First-principles data

formula & system & theory & remark & result \\
\hline
amorphous gallium zinc oxide with an atomic Ga:Zn ratio of 5:1 & Ga atom (bonded to 4 O; 3.83 Å from the defect) at an O vacancy (charge 0; the missing O was bonded to 2 Ga and 1 Zn; nearest metals Ga at 1.2 Å, Ga at 1.6 Å, Zn at 2.5 Å, Ga at 3.1 Å and Ga at 3.3 Å) & LAK on r2SCAN geometries & such values missed their lab check; a learned potential made the glass & gallium-71 quadrupolar coupling C_Q -12.2 MHz \\
amorphous indium gallium oxide with an atomic In:Ga ratio of 1:5 & Ga atom (bonded to 4 O; 3.22 Å from the defect) at an O vacancy (charge +2; the missing O was bonded to 1 In and 2 Ga; nearest metals Ga at 1.9 Å, In at 2.2 Å, Ga at 2.3 Å, Ga at 3.2 Å and Ga at 3.3 Å) & LAK on r2SCAN geometries & such values missed their lab check; a learned potential made the glass & gallium-71 quadrupolar coupling C_Q -7.7 MHz \\
amorphous indium gallium zinc oxide with an atomic ratio of In:Ga:Zn = 1:4:1 & Ga atom (bonded to 5 O; 3.70 Å from the defect) at an O vacancy with one H 3.1 Å away (charge -1; as H on metal; the missing O was bonded to 3 Ga; the metals nearest to the vacant site are Ga at 1.6 Å, Ga at 2.3 Å, Ga at 2.6 Å, Ga at 3.0 Å and Zn at 3.2 Å) & r2SCAN & such values missed their lab check; a learned potential made the glass; it may ionize in a larger cell; metals trap two of the electrons, and in HSE06 such forms are almost never as stable as charge +1; includes a lasting rearrangement of the glass & gallium-71 quadrupolar coupling C_Q 13.9 MHz; asymmetry parameter η of the electric field gradient tensor 0.23 \\
amorphous gallium zinc oxide with an atomic Ga:Zn ratio of 2:1 & Ga atom (bonded to 4 O; 3.80 Å from the defect) at an O vacancy (charge 0; the missing O was bonded to 2 Ga and 1 Zn; nearest metals Ga at 1.4 Å, Ga at 1.7 Å, Zn at 2.1 Å, Ga at 3.5 Å and Ga at 3.8 Å) & r2SCAN & such values missed their lab check; a learned potential made the glass & gallium-71 quadrupolar coupling C_Q -12.3 MHz; asymmetry parameter η of the electric field gradient tensor 0.79 \\
amorphous In-Ga-Zn oxide (In:Ga:Zn = 2:1:2) & Ga atom (bonded to 5 O; 3.87 Å from the defect) at an O vacancy holding one H (charge +1; as H on metal; the missing O was bonded to 2 In and 1 Zn; nearest metals In at 2.1 Å, Zn at 2.5 Å, Zn at 2.6 Å, In at 2.7 Å and Zn at 3.2 Å) & LAK on r2SCAN geometries & such values missed their lab check; a learned potential made the glass & gallium-71 quadrupolar coupling C_Q -18.6 MHz \\
amorphous gallium zinc oxide with an atomic Ga:Zn ratio of 1:2 & Ga atom (neighbours O at 1.82, 1.88 and 1.88 Å; H at 1.59 Å; nearest metal Zn at 2.82 Å; 1.59 Å from the defect) at interstitial H (charge -1; as H on metal; nearest metals Ga at 1.6 Å, Zn at 1.7 Å, Zn at 2.8 Å, Ga at 3.1 Å and Zn at 3.4 Å) & HSE06 on r2SCAN geometries & such values missed their lab check; a learned potential made the glass; usually not the lowest form at this charge; includes a lasting rearrangement of the glass & gallium-71 quadrupolar coupling C_Q 9.8 MHz; asymmetry parameter η of the electric field gradient tensor 0.39 \\
amorphous In-Ga-Zn oxide (In:Ga:Zn = 3:2:1) & Ga atom (bonded to 4 O at 1.80 to 1.89 Å), defect-free, quenched sample 6 & LAK on r2SCAN geometries & such values missed their lab check; a learned potential made the glass & gallium-71 quadrupolar coupling C_Q 20.7 MHz \\
amorphous indium gallium zinc oxide with an atomic ratio of In:Ga:Zn = 1:1:4 & Ga atom (bonded to 4 O at 1.83 to 1.90 Å), defect-free, melt-quenched sample 6 & LAK on r2SCAN geometries & such values missed their lab check; a learned potential made the glass & gallium-71 quadrupolar coupling C_Q 11.2 MHz \\
glassy Ga₂O₃ & Ga atom (bonded to 4 O; 3.31 Å from the defect) at interstitial H (charge +1; as a hydroxyl; nearest metals Ga at 2.3 Å, Ga at 2.3 Å, Ga at 2.5 Å, Ga at 2.5 Å and Ga at 3.1 Å) & HSE06 on r2SCAN geometries & such values missed their lab check; a learned potential made the glass & gallium-71 quadrupolar coupling C_Q 15.1 MHz \\
amorphous indium gallium zinc oxide with an atomic ratio of In:Ga:Zn = 2:3:1 & Ga atom (bonded to 5 O; 3.98 Å from the defect) at an O vacancy with one H 2.9 Å away (charge -1; as H on metal; the missing O was bonded to 1 In and 2 Ga; the metals nearest to the vacant site are Ga at 1.4 Å, Ga at 1.6 Å, In at 2.2 Å, Ga at 2.8 Å and Ga at 3.5 Å) & HSE06 on r2SCAN geometries & such values missed their lab check; a learned potential made the glass; metals trap two of the electrons, and in HSE06 such forms are almost never as stable as charge +1; the sign means little, as η is near 1 & gallium-71 quadrupolar coupling C_Q -2.6 MHz \\
amorphous gallium zinc oxide with an atomic Ga:Zn ratio of 1:1 & Ga atom (neighbours O at 1.86, 1.90 and 1.91 Å; H at 1.56 Å; nearest metal Ga at 2.93 Å; 1.56 Å from the defect) at an O vacancy holding one H (charge -1; as H on metal; the missing O was bonded to 1 Ga and 3 Zn; nearest metals Ga at 1.8 Å, Zn at 2.6 Å, Zn at 2.6 Å, Zn at 2.7 Å and Ga at 2.8 Å) & r2SCAN & such values missed their lab check; a learned potential made the glass; metals trap two of the electrons; includes a lasting rearrangement of the glass; the sign means little, as η is near 1 & gallium-71 quadrupolar coupling C_Q 18.1 MHz; asymmetry parameter η of the electric field gradient tensor 0.96 \\
amorphous indium gallium zinc oxide with an atomic ratio of In:Ga:Zn = 4:1:1 & Ga atom (bonded to 5 O; 3.73 Å from the defect) at interstitial H (charge -1; as a hydroxyl; nearest metals Zn at 2.4 Å, In at 2.7 Å, In at 3.1 Å, Ga at 3.1 Å and Ga at 3.2 Å) & HSE06 on r2SCAN geometries & such values missed their lab check; a learned potential made the glass; it may ionize in a larger cell; metals trap two of the electrons, and in HSE06 such forms are almost never as stable as charge +1; includes a lasting rearrangement of the glass & gallium-71 quadrupolar coupling C_Q -18.6 MHz \\